Simulation summary

Calculations on Sr4In2Ag6Sn3Ge5 (space group Fmm2) with PBEsol yield a formation energy of -0.4 eV per atom.
Calculations on ordered Mg₀.₂₅Zn₀.₇₅Se (space group P-43m, cubic) (in the unit cell of MgZn₃Po₄) with PET-MAD-S 1.6+D3(BJ) (machine-learned potential) yield a polycrystalline longitudinal elastic wave velocity vl of 2.683 km s⁻¹, a vt (polycrystal) of 1.735 km s⁻¹ and a θD from elastic constants of 178.1 K.